Simulation summary

Compound  System  Theory  Al 2p3/2 CLS relative to the substrate component [eV]
hydroxylated (1-102)-oriented α-Al2O3 slab with 4.1 singly coordinated and 4.1 bridging OH groups per nm²  surface Al atom (bonded to 5 O, and to N of the adsorbate; 1.6 Å below the adsorbate-free surface's top heavy atom) beside intact adsorbed pyridine, surface concentration Γ = 0.82 nm⁻²  PBEsol ΔSCF on r2SCAN+rVV10 geometries  0.11